Calculated properties

With r2SCAN meta-GGA, we obtain for D019 PtCo$_{3}$ in #194 a magnetization M of 1.51 μ_B/atom.

With r2SCAN meta-GGA, we obtain for rhombohedral ordered In$_{0.5}$Al$_{0.5}$As in #160 a magnetization M of 0.00 μ_B/atom.

With r2SCAN meta-GGA, we obtain for cubic Ti$_{3}$MgCN$_{3}$ in #221 a magnetization M of 0.00 μ_B/atom.

Calculations on Ti3NbC4 in Cmmm with r2SCAN meta-GGA yield a magnetization M of 0.00 μ_B/atom.

Calculations on monoclinic Zn$_{2}$MgRb$_{2}$Si$_{2}$H$_{10}$ in #12 with r2SCAN meta-GGA yield a magnetization M of 0.00 μ_B/atom.

With r2SCAN+rVV10, we obtain for Mg2HfO4 in R-3m a magnetization M of 0.00 μ_B/atom.

With r2SCAN+rVV10, we obtain for KScTe2 in R-3m a magnetization M of 0.00 μ_B/atom.

Calculations on triclinic ordered LuIn$_{0.125}$Al$_{0.875}$O$_{3}$ in #2 with PBE0 yield a magnetization M of 0.00 μ_B/atom.

With r2SCAN+U, we obtain for Sr7AgCu24O32 in Cmmm a magnetization M of 0.00 μ_B/atom.

With r2SCANh, we obtain for K2PdS in Cmcm a magnetization M of 0.00 μ_B/atom.

With r2SCAN+rVV10, we obtain for trigonal Nb$_{2}$TiS$_{6}$ in #156 a magnetization M of 0.00 μ_B/atom.

Calculations on Ca3SiO5 in P63mc with r2SCAN meta-GGA yield a magnetization M of 0.00 μ_B/atom.

Calculations on Co15Ge2Si3 in Immm with r2SCAN meta-GGA yield a magnetization M of 1.07 μ_B/atom.

With r2SCAN+rVV10, we obtain for tetragonal Cu$_{3}$Bi$_{2}$YO$_{4}$Cl in #99 a magnetization M of 0.00 μ_B/atom.

With r2SCAN+rVV10, we obtain for tetragonal Cd$_{2}$SiS$_{4}$ in #82 a magnetization M of 0.00 μ_B/atom.

Calculations on Ti5C4O2 in P-3m1 with r2SCAN meta-GGA yield a magnetization M of 0.00 μ_B/atom.